DFT results

ordered Mg0.5Zn0.5Te (11-20) [R3m], 11.0 Å thin film | PW91 | ionization energy: 5.50 eV
AgLuSe2 (001) [P212121], 20.1 Å thin film | DFT-r2SCAN | ionization energy: 6.08 eV